DFT results

When CrFeGaC (P-3m1, trigonal) is calculated with r2SCAN meta-GGA, the shear modulus is 96.8 GPa, the tensile modulus is 242 GPa, the lateral contraction ratio ν is 0.25, the crystal density is 6.93 g/cm3, the bulk modulus is 160 GPa and the universal anisotropy index (5G_V/G_R + K_V/K_R − 6) is 0.02.
When Mg2(AsO4)F (Cc, monoclinic) is calculated with r2SCAN meta-GGA, the shear modulus is 55.0 GPa, the tensile modulus is 141 GPa, the lateral contraction ratio ν is 0.29, the crystal density is 3.68 g/cm3, the bulk modulus is 109 GPa and the universal anisotropy index (5G_V/G_R + K_V/K_R − 6) is 0.25.
We ran r2SCAN+rVV10 on C12H12BN8Tl (P-1, triclinic) and found that its shear modulus is 7.1 GPa, its tensile modulus is 18.1 GPa, its lateral contraction ratio ν is 0.28, its crystal density is 2.32 g/cm3, its bulk modulus is 13.5 GPa and its universal anisotropy index (5G_V/G_R + K_V/K_R − 6) is 0.81.
We ran r2SCAN meta-GGA on Mg4Ir2Au (I4/mmm, tetragonal) and found that its shear modulus is 40.9 GPa, its tensile modulus is 109 GPa, its lateral contraction ratio ν is 0.33, its crystal density is 9.22 g/cm3, its bulk modulus is 107 GPa and its universal anisotropy index (5G_V/G_R + K_V/K_R − 6) is 4.1.
We ran r2SCAN meta-GGA on CaIn5 (Cmmm, orthorhombic) and found that its shear modulus is 11.8 GPa, its tensile modulus is 32.4 GPa, its lateral contraction ratio ν is 0.37, its crystal density is 6.52 g/cm3, its bulk modulus is 41.8 GPa and its universal anisotropy index (5G_V/G_R + K_V/K_R − 6) is 2.0.
When VIrP (Pnma, orthorhombic) is calculated with r2SCAN meta-GGA, the shear modulus is 113 GPa, the tensile modulus is 291 GPa, the lateral contraction ratio ν is 0.28, the crystal density is 11.2 g/cm3, the bulk modulus is 221 GPa and the universal anisotropy index (5G_V/G_R + K_V/K_R − 6) is 0.13.
We ran r2SCAN meta-GGA on La12GeSi6 (Im-3, cubic) and found that its shear modulus is 6.5 GPa, its tensile modulus is 18.4 GPa, its lateral contraction ratio ν is 0.42, its crystal density is 5.56 g/cm3, its bulk modulus is 40.0 GPa and its universal anisotropy index (5G_V/G_R + K_V/K_R − 6) is 9.1.
When Ba7Sn(BO3)6 (R-3) is calculated with r2SCAN meta-GGA, the shear modulus is 30.7 GPa, the tensile modulus is 80.2 GPa, the lateral contraction ratio ν is 0.30, the crystal density is 4.99 g/cm3, the bulk modulus is 66.1 GPa and the universal anisotropy index (5G_V/G_R + K_V/K_R − 6) is 0.21.
When ZnBe2Se3 (Cc, monoclinic) is calculated with r2SCAN meta-GGA, the shear modulus is 45.6 GPa, the tensile modulus is 114 GPa, the lateral contraction ratio ν is 0.25, the crystal density is 4.69 g/cm3, the bulk modulus is 74.2 GPa and the universal anisotropy index (5G_V/G_R + K_V/K_R − 6) is 0.47.
We ran r2SCAN meta-GGA on RhPt12Zn3 (P4/mmm) and found that its shear modulus is 81.7 GPa, its tensile modulus is 220 GPa, its lateral contraction ratio ν is 0.35, its crystal density is 18.5 g/cm3, its bulk modulus is 243 GPa and its universal anisotropy index (5G_V/G_R + K_V/K_R − 6) is 0.40.
When Fe4Co3 (C2/m, monoclinic) is calculated with r2SCAN meta-GGA, the shear modulus is 109 GPa, the tensile modulus is 276 GPa, the lateral contraction ratio ν is 0.26, the crystal density is 8.30 g/cm3, the bulk modulus is 196 GPa and the universal anisotropy index (5G_V/G_R + K_V/K_R − 6) is 0.62.
We ran r2SCAN meta-GGA on Sc5CoGa2 (Pbam, orthorhombic) and found that its shear modulus is 43.1 GPa, its tensile modulus is 109 GPa, its lateral contraction ratio ν is 0.27, its crystal density is 4.51 g/cm3, its bulk modulus is 77.0 GPa and its universal anisotropy index (5G_V/G_R + K_V/K_R − 6) is 0.51.
We ran r2SCAN+rVV10 on antiperovskite Rb3AuO (Pm-3m) and found that its shear modulus is 11.0 GPa, its tensile modulus is 27.9 GPa, its lateral contraction ratio ν is 0.27, its crystal density is 4.81 g/cm3, its bulk modulus is 20.2 GPa and its universal anisotropy index (5G_V/G_R + K_V/K_R − 6) is 1.2.
We ran r2SCAN meta-GGA on Sr2IrPtGa4 (Amm2, orthorhombic) and found that its shear modulus is 30.3 GPa, its tensile modulus is 78.7 GPa, its lateral contraction ratio ν is 0.30, its crystal density is 8.09 g/cm3, its bulk modulus is 62.6 GPa and its universal anisotropy index (5G_V/G_R + K_V/K_R − 6) is 1.1.
We ran r2SCAN+rVV10 on La2SeS2 (Immm, orthorhombic) and found that its shear modulus is 15.5 GPa, its tensile modulus is 42.3 GPa, its lateral contraction ratio ν is 0.36, its crystal density is 4.24 g/cm3, its bulk modulus is 50.3 GPa and its universal anisotropy index (5G_V/G_R + K_V/K_R − 6) is 5.9.
We ran r2SCAN meta-GGA on MgInGaS4 (Imma) and found that its shear modulus is 38.2 GPa, its tensile modulus is 99.0 GPa, its lateral contraction ratio ν is 0.29, its crystal density is 3.89 g/cm3, its bulk modulus is 80.4 GPa and its universal anisotropy index (5G_V/G_R + K_V/K_R − 6) is 0.58.